Computed values

crystal & symmetry & system & method & lattice constant a [Å] & lattice constant c [Å] & mean distance from the doped site to its 6 nearest neighbours [Å] & change in volume per atom [%] \\
\hline
hexagonal MgNi2Cu3 & P6/mmm & point defect Li_Mg, on 1 of 6 sublattice sites & DFT (r2SCAN) & 4.734 & 4.017 & 2.759 & -0.145 \\